DFT results

[rev-vdW-DF2] NH2 adsorption complex on clean Cu(100), intact molecule, surface coverage 0.99 nm^-2: minimum N-Cu distance between adsorbate N and surface Cu = 1.96 Å